DFT results

We ran DFT-r2SCAN on Be in an interstitial position in orthorhombic V₄C₃ (Cmmm) and found that its Be–host binding energy for a single guest atom is -1.64 eV, its ΔV on adding one Be atom is 6.9 Å3 and its total magnetic moment of the cell with one extra Be atom relative to the pristine cell is 0.00 μ_B.

When monoclinic Ag₁₆Hg₇FeSn₈Se₃₂ (Cm) is calculated with r²SCAN+rVV10 (remark: the magnetic order is undecided), the magnetic moment is 0.06 μB per atom.

When Au in an interstitial position in monoclinic Mg₂Sn₂As₃P (C2) is calculated with r²SCAN+rVV10, the ΔV on adding one Au atom is 32.9 Å3 and the total magnetic moment of the cell with one extra Au atom relative to the pristine cell is 0.00 μ_B.

We ran DFT-r2SCAN on HfNb8B12 (Immm) and found that its mass per unit volume is 7.88 g cm⁻³, its energy relative to competing phases is 5 meV atom⁻¹, its atomization energy per atom is 7.16 eV/atom and its N(E_F) is 0.24 per eV per atom.

We ran r²SCANh on monoclinic HoZn₁₆Hf₇O₃₂ (C2/m) and found that its E_form is -2.47 eV/atom.

When VCr2AlB4 (Pmmm) is calculated with DFT-r2SCAN, the mass per unit volume is 5.29 g cm⁻³, the energy relative to competing phases is -26 meV atom⁻¹, the atomization energy per atom is 5.56 eV/atom and the N(E_F) is 0.42 per eV per atom.

We ran DFT-r2SCAN on hexagonal CeCuAl (P-62m) and found that its V/N is 20.2 Å3/atom.

We ran DFT-r2SCAN on tetragonal ZrVSi (I4/mmm) and found that its shear modulus is 78 GPa and its Young's modulus is 198 GPa.